Within PBEsol ΔSCF on r2SCAN+rVV10 geometries, a C atom (in C2H6N; bonded to 3 H and N; one of 2 alike) of reacted Ta(NMe2)5 (split into C8H24N4Ta (on O) and C2H6N (on Si)) on SiO2 (amorphous, dried, strained and exposed Si, free OH: 1.4/nm²) (at a coverage of 0.69/nm²) (remark: not checked against measurements; one small patch, and a learned potential made the glass; the surface is metastable, as it has a lower form; other products may be lower) is found to have a core-level C 1s binding-energy shift (relative to C bonded to 3 H and N in gaseous Ta(NMe2)5) of 0.97 eV.